(110)-oriented YNiF₅ surface (C2/c, #15), slab thickness = 10.1 Å; LDA+U (remark: not the ground state); largest spin moment on one atom 1.772 μB
BaBiS₂F (P4/nmm, #129); r²SCAN+SOC; volume 24.9 Å³/atom